Calculated properties

r²SCAN predicts that NaRa4Sb3O12 in Im-3m has an electron effective mass of 0.35 m_e.

r2SCAN+U gives ScGa2MoO6 in C2/c an elastic constant (C46) of 8.9 GPa.

r²SCAN gives BaLa5Zn4 in P4/mmm a bulk modulus of 30 GPa.

r²SCAN predicts that Y2Pd5Au in Pbam has a permittivity at 633 nm (ε1) of 16 and a permittivity at 633 nm (ε2) of 27.

r2SCAN+rVV10 shifted to the HSE06 gap gives In2NpI4Br2 in C2/m a refractive index at long wavelengths of 2.27, an electronic permittivity of 5.15, a refractive index at 589 nm of 2.57, a birefringence at long wavelengths of 0.082, a birefringence at 589 nm of 0.239 and an onset of direct absorption at 1 per μm of 1.99 eV.

r²SCAN gives Y2H2S in P-3m1 a wavelength (dip in reflectance) of 510 nm and a reflectance (dip in reflectance) of 38 %.

r²SCAN predicts that BaSr4Au2 in P2_1/m has a volume of 41.3 Å³/atom.

r²SCAN predicts that Y5Mg in P4/mmm has a plasma frequency of 2.63 eV, a rms Fermi velocity of 2.88 ×10⁵ m/s, a resistivity times mean free path of 21.3 ×10⁻¹⁶ Ω m², a lowest plasma frequency of 1.09 eV, a highest plasma frequency of 3.13 eV and a resistivity times mean free path along best axis of 15.1 ×10⁻¹⁶ Ω m².

r²SCAN predicts that Sc6Co5Ni in Cmmm has a states at the Fermi level per eV per atom of its element (Sc 3d) of 0.31, a states at the Fermi level per eV per atom of its element (Co 3d) of 0.14 and a states at the Fermi level per eV per atom of its element (Ni 3d) of 0.11.

r²SCAN predicts that RbNa8Ga3P6 in Pnma has a r2SCAN gap without the coupling of 1.11 eV.

r²SCAN predicts that ordered Hf0.75Zr0.25As in P3m1 has a shear modulus of 71.7 GPa, a Young's modulus of 182 GPa, a Poisson ratio of 0.27, a density of 9.64 g/cm³, a hydrostatic bulk modulus of 132 GPa and a universal anisotropy index of 1.0.

r²SCAN predicts that Rh5Ga2Si in Pbam has a mean Bader basin volume (Rh) of 15.5 Å³, a mean Bader basin volume (Ga) of 10.5 Å³ and a mean Bader basin volume (Si) of 9.2 Å³.